DFT results

PBEsol on HSE06 geometries gives a complex of a magnesium dopant on an aluminum site and an yttrium dopant on an aluminum site in wurtzite AlN [P63mc, no. 186] (charge +1, spin 1, about C1 symmetry, nucleus: Al with 4 N at 1.86 to 1.94 Å, 4.69 Å from the atom with the most spin) a quadrupole coupling constant CQ(²⁷Al) of 7.27 MHz and a local spin population from Voronoi analysis of 0.004 electrons.

r2SCAN on HSE06 geometries predicts that a complex of an aluminum dopant on a silicon site and a scandium dopant on a silicon site in 4H-SiC [P63mc, no. 186] (4H polytype, charge -1, spin 1/2, on the hexagonal site of Si and the quasi-cubic site of Si, about Cs symmetry, nucleus: Al with 4 C at 1.95 to 1.99 Å, part of the defect, 1.99 Å from the atom with the most spin) has a quadrupole coupling constant CQ(²⁷Al) of 5.77 MHz and a local spin population from Voronoi analysis of 0.005 electrons.

DD-PBE0 on HSE06 geometries predicts that F on O's site next to Ge on Al's site in alpha-Al2O3 [R-3c] (charge -1, spin 1/2, about C1 symmetry, nucleus: Al with 6 O at 1.87 to 2.03 Å, 3.03 Å from the atom with the most spin) (remark: this charge is never the stable one) has a quadrupole coupling constant CQ(²⁷Al) of 3.34 MHz and a local spin population from Voronoi analysis of 0.044 electrons.

HSE06 predicts that a complex of an aluminum dopant on a hafnium site and a silicon dopant on a hafnium site in ordered Hf0.5Zr0.5O2 [Pc, no. 7] (polar orthorhombic phase, Hf and Zr in alternate (001) planes, charge 0, spin 1/2, about C1 symmetry, nucleus: Al with 6 O at 1.83 to 2.08 Å, part of the defect, 1.83 Å from the atom with the most spin) (remark: a lower, rearranged state exists) has a quadrupole coupling constant CQ(²⁷Al) of -7.68 MHz, an asymmetry parameter η of 0.51, a local spin population from Voronoi analysis of -0.009 electrons, a s-projected spin magnetization within the atom's PAW sphere of -0.003 electrons, a p-projected spin magnetization within the atom's PAW sphere of -0.005 electrons and a Nd↑ − Nd↓ in the atom's PAW sphere of -0.001 electrons.